Calculated properties

TiIrCo2 in P4/mmm / DFT-PBEsol / volume: 12.1 Å^3/atom
Al₄AsN₃ in #215 / PET-OMat-S (machine-learned potential) / formation energy per atom: -0.84 eV per atom